DFT results

compound  case  theory  remark  relaxation energy in charge state 0, from the equilibrium geometry of charge state -1 [eV]  dimensionless Huang–Rhys coupling constant S for the defect relaxing in charge state 0 from its charge -1 geometry  effective phonon energy ħΩ in charge state 0, along the 0/-1 configuration coordinate [meV]  relaxation energy in charge state -1, from the equilibrium geometry of charge state 0 [eV]  dimensionless Huang–Rhys coupling constant S for the defect relaxing in charge state -1 from its charge 0 geometry  effective phonon energy ħΩ in charge state -1, along the 0/-1 configuration coordinate [meV]
alpha-quartz silica  C atom occupying an O lattice site (C_O), total magnetization (μB): 2 for q = 0, 1 for q = -1  DD-r2SCAN  such values missed their lab check  1.33  25  45  1.32  25  45